{"compound": "tetragonal NiRu2Sc3", "space_group": "P4/mmm", "method": "HSE06 hybrid DFT", "DOS within ~0.4 eV of E_F [states/eV per atom]": 0.372}
{"compound": "cubic SnMoZr6", "space_group": "Pm-3", "method": "r2SCAN meta-GGA", "atomic volume [Å3/atom]": 21.6}